Simulation summary

According to DFT-r2SCAN, the (10-11) surface of MgMn2F6 (space group R-3) (9.2 Å film) has a surface formation energy of 0.42 J m-2.
At the DFT-r2SCAN level, rock-salt yttrium monosulfide shows a unit cell dimension a of 5.524 Å. Experimentally, it has a = 5.466 Å (NaCl type).
At the vdW-DF-C09 level, nickel at the cadmium position (Ni_Cd) in cadmium telluride (1/16 substitution) (remark: doubtful: it includes the strain energy of another functional's geometry) shows an energy of substitution of 1.84 eV.
At the DFT-HSE06 level, Y₄P₃Bi (space group Pm-3m) shows a calculated band gap of 0.00 eV.
According to DFT-HSE06, a (110)-oriented Al₅Ni₂Pt₂Ru surface (space group P4mm) (6.4 Å thick layer) (remark: doubtful: it includes the strain energy of another functional's geometry) has a surface formation energy of 1.64 J m-2.
According to SCAN+rVV10, tin at the bismuth position (Sn_Bi) in BiTlNaCs (space group R3m) (1/8 substitution) (remark: doubtful: it includes the strain energy of another functional's geometry) has an energy of substitution of 0.88 eV.
At the DFT-HSE06 level, neutral interstitial chlorine (Clᵢ) in ZnN₆ (space group P1) (28-atom host supercell, Zn-rich regime) (remark: doubtful: it includes the strain energy of another functional's geometry) shows an E_f of 1.49 eV.
According to DFT-HSE06, a neutral silicon-site vacancy (V_Si) (site 1 of 5) in Si₅C (space group P2/m) (24-atom host supercell, Si-rich regime) (remark: doubtful: it includes the strain energy of another functional's geometry) has an E_f of 1.76 eV.
According to DFT-r2SCAN, NiTe₅ (space group P2/m) has a unit cell dimension a of 5.180 Å, a cell parameter along the b axis of 4.010 Å, a unit-cell parameter c of 8.344 Å, a density ρ of 6.676 g/cm^3, a mean NN distance of 2.682 Å and an average distance from Ni to its 6 nearest neighbors of 2.623 Å.
At the PBEsol+SOC level, Ag2NiAu (space group Cmmm) shows a calculated band gap of 0.00 eV.
At the DFT-HSE06 level, Sb substituting for Bi in SrAgBiSe3 (space group P21/m) (1 in 4) shows a calculated maximum gap around the Fermi energy of 1.450 eV and a calculated energy gap between occupied and unoccupied states of 1.450 eV.
According to DFT-HSE06, the (100) surface of CsCdAs (space group P4/nmm) (11.5 Å film) has a mean NN distance of 3.028 Å, a film thickness (nucleus to nucleus) of 9.941 Å and a smallest interatomic separation of 2.631 Å.
At the DFT-PBEsol level, Zn₂AuY₃ (space group P4/mmm) shows a mean atomic volume of 21.9 Å³/atom.
According to DFT-r2SCAN, bismuth niobate (space group Cmc2₁) has a mh* (harmonic average over directions) of 1.501 m_e.
At the DFT-r2SCAN level, neutral interstitial nitrogen (Nᵢ) in AuBe₁₂ (space group I4/mmm) (supercell of 52 atoms) shows a maximum host-atom displacement of 0.478 Å.
According to DFT-PBEsol, a (010)-oriented GaInSe₃ surface (space group Cc) (11.9 Å thick layer) has a CBM depth below vacuum of 4.56 eV.
At the r2SCAN+SOC level, a (11-20)-oriented InTi₂N surface (space group R-3m) (6.1 Å thick layer) shows a work function Φ of 3.55 eV.
At the DFT-PBEsol level, the (110) surface of Sn2SSe2Te (space group Imm2) (16.3 Å film) shows a work function Φ of 4.87 eV.
At the TM level, a (111) surface slab of SnCu₃ (roughly 9 angstroms thick) shows an electronic density of states near the Fermi level (within about 0.2 eV) of 0.434 states/eV per atom.
At the DFT-PBEsol level, a (100)-oriented Al₂Zn₂Ce surface (space group I4/mmm) (6.2 Å thick layer) (remark: doubtful) shows a surface formation energy of 1.45 J m-2.
At the DFT-PBEsol level, MgKSbBr₆ (space group P312) shows a Voigt–Reuss–Hill shear modulus of 5.41 GPa, an E_Hill of 14.26 GPa, an elastic stiffness c11 of 29.38 GPa, an elastic stiffness c12 of 15.84 GPa, an elastic stiffness c13 of 9.37 GPa and an elastic stiffness c33 of 11.03 GPa.
According to HISS, Ti12PtIn3 (space group P4/mmm) has an electronic density of states near the Fermi level (within about 0.4 eV) of 0.833 states/eV per atom.
At the DFT-PBEsol level, gallium at the copper position (Ga_Cu) (site 2 of 3) in η2-CuAl (doped with 10% gallium) shows an electronic density of states near the Fermi level (within about 0.4 eV) of 0.238 states/eV per atom.
At the DFT-r2SCAN level, V substituting for La in fergusonite LaNbO4 (space group C2/c) (1 in 4) shows a total spin magnetic moment of the cell of 2 μB.